compound; symmetry; method; Zr 4d projected DOS at the Fermi level (states/eV per Zr atom); V 3d projected DOS at the Fermi level (states/eV per V atom); Al 3p projected DOS at the Fermi level (states/eV per Al atom)
Zr2V3Al; R-3m; DFT (r2SCAN); 1.04; 0.93; 0.19